SeO2 in P212121, at 2 GPa / rev-vdW-DF2 (remark: doubtful) / hole mass (harmonic mean over directions) 3.008 m_e